DFT results

B3GaN3P [Pmm2, orthorhombic]; PBE+D3(BJ); formation energy: -0.4 eV per atom
bismuth tantalate [I41/amd, tetragonal]; PW91; formation energy: -2.2 eV per atom
In3NPAs [P3m1]; DFT (LDA) (remark: doubtful: it includes the strain energy of another functional's geometry); formation energy: 0.0 eV per atom
ordered W0.75Mo0.25Se1.5Te0.5 [P-6m2, hexagonal]; MACE-MPA-0 (machine-learned potential) (remark: doubtful: it includes the strain energy of another functional's geometry); formation energy: -0.5 eV per atom
B2 W0.5Mo0.5; MS2 (remark: doubtful: it includes the strain energy of another functional's geometry); formation energy: 0.0 eV per atom
silicon diselenide [P6222, hexagonal]; DFT-PBEsol; formation energy: -0.2 eV per atom [expt.: SiSe2 (phase not stated): formation enthalpy -177.6 kJ/mol (single crystal, 298.15 K, fluorine combustion calorimetry)]
MoSe4Sn [P2/m, monoclinic]; PET-MAD-S 1.6 (machine-learned potential) (remark: doubtful: it includes the strain energy of another functional's geometry); formation energy: -0.4 eV per atom
CdBe3S2Se2 [P3m1]; PET-OMAD-S (machine-learned potential); formation energy: -0.8 eV per atom